Simulation summary

r2SCAN+rVV10//rev-vdW-DF2 run on reaction Rh(EtCp)(CO)2* + O* → Rh(EtCp)(CO)* + CO2* on Rh(111) precovered with 7.6 O per nm², cell cross-section 1.57 nm^2 (remark: the same calculation in rev-vdW-DF2 missed its lab check on clean surfaces' barriers; the layer rearranges into a higher form than its reference, and a lower one may exist; the layer has a lower arrangement that the search missed; the search may have missed a lower arrangement of the layer; the slab's lower magnetic state isn't used) finished: activation barrier from the separately adsorbed reactants = 1.05 eV